Ni2Al3 [P-3m1], vacancy-mediated Si diffusion, on Ni's site, paired with a vacancy of Ni by r²SCAN (remark: this method missed its lab check; the whole cell distorts, so it may depend on the cell's size; an upper bound) → extrinsic diffusion activation energy (fixed vacancy concentration) 2.78 eV
β-Si3N4(0001) with 6.0 OH and 6.0 NH per nm², B atom (bonded to 3 F, and to O of the surface) of intact adsorbed BF3, coverage 0.67 per nm² by HSE06 ΔSCF on r2SCAN+rVV10 geometries (remark: its lab check passed, but had no case like this; the surface is metastable, as it has a lower form; a bond of the surface opens) → B 1s binding energy (referenced to the vacuum level of the adsorbate-free surface, calibrated to one measured line) 198.91 eV
non-crystalline Ga-Zn oxide of metal composition Ga:Zn = 1:2, Ga atom (bonded to 4 O; 3.77 Å from the defect) at interstitial H (charge +1; as a hydroxyl; nearest metals Zn at 2.4 Å, Zn at 2.5 Å, Zn at 2.6 Å, Zn at 3.2 Å and Zn at 3.2 Å) by LAK on r2SCAN geometries (remark: such values missed their lab check; a learned potential made the glass) → ⁷¹Ga quadrupolar coupling constant C_Q -12.7 MHz
monoclinic HfO2 [P21/c], La on Hf's site next to interstitial Cu, charge +1, spin 1/2, about C1 symmetry by r2SCAN on HSE06 geometries → summed spin population Σρ(Cu) 0.56 electrons, summed spin population Σρ(Hf) -0.01 electrons, summed spin population Σρ(La) 0.00 electrons, summed spin population Σρ(O) 0.45 electrons